Simulation summary

Q: What does the learned potential PET-MAD, at its own relaxed structure and not DFT's give for Pd4O3Cl2 in I-4m2?
A: The V0 (MLIP-relaxed structure) is 15.75 A^3/atom, the formation energy ΔEf with structures relaxed and evaluated by a machine-learned interatomic potential is -0.552 eV per atom and the MLIP energy above competing phases (MLIP-relaxed structures) is 59 meV per atom.